Q: What does GGA-PBEsol give for ScAlGa [Cmcm] (at the lattice parameters of ScAlSi)?
A: The electron-phonon coupling constant λ is 0.343 and the electrons' mean free path at 300 K is 6.726 nm.

Q: What does SevenNet-l3i5 (machine-learned potential) give for RhAg5 [P4/mmm]?
A: The bulk modulus is 121 GPa.